First-principles data

LuF3 [P-3c1], neutral F vacancy (V_F) (next to 6 F and 3 Lu), F-rich limit, 24-atom supercell by revPBE+D3(BJ) (remark: doubtful: it includes the strain energy of another functional's geometry) -> defect formation energy 6.27 eV